Simulation summary

crystal & functional & remark & result \\
\hline
loss of one H atom from adsorbed CH$_{2}$CH to the W(110) surface, leaving C$_{2}$H$_{2}$* and H* & rev-vdW-DF2 & this method missed its lab check & E$_{a}$ from the adsorbed reactant 0.09 eV \\
loss of one H atom from adsorbed CH$_{3}$OH to the Ir(211) surface, leaving CH$_{3}$O* and H* & optB88-vdW//rev-vdW-DF2 & the same calculation in rev-vdW-DF2 missed its lab check & E$_{a}$ from the adsorbed reactant 0.57 eV; transition-state energy relative to the gas-phase reactant -0.36 eV \\